KRb2TeH [P4/mmm, #123], substitutional Bi on the Te site, 1 in 8 / PET-OMat-S (machine-learned potential) / substitution energy 2.30 eV